[DFT-r2SCAN] Au8SiZn2 in Cm: NN Au–Si separation = 2.44 Å, NN Au–Zn separation = 2.61 Å
[r2SCAN+rVV10] CeP2Rb3Se8 in P21/c: NN P–Se separation = 2.17 Å, NN Ce–Se separation = 3.01 Å, NN Rb–Se separation = 3.39 Å
[DFT-r2SCAN] CsIrS2 in R-3m: NN Ir–S separation = 2.43 Å, NN Cs–S separation = 3.37 Å
[r2SCAN+rVV10] H2Si in P21/m: NN Si–H separation = 1.49 Å
[r2SCAN+rVV10] CeRb2S4Th in P2/m: NN Th–S separation = 2.82 Å, NN Ce–S separation = 2.89 Å, NN Rb–S separation = 3.28 Å
[r2SCAN+U] Ag3PuBr2F6 in C2/m: NN Pu–F separation = 2.07 Å, NN Ag–F separation = 2.52 Å, NN Ag–Br separation = 2.57 Å
[DFT-r2SCAN] Al2Ga2Mg7 in C2/m: NN Ga–Al separation = 2.75 Å, NN Mg–Ga separation = 2.76 Å, Mg–Mg nearest-neighbor distance = 2.83 Å
[DFT-r2SCAN] Ag4Ga3Mg in C2/m: NN Ag–Ga separation = 2.85 Å, NN Mg–Ag separation = 2.90 Å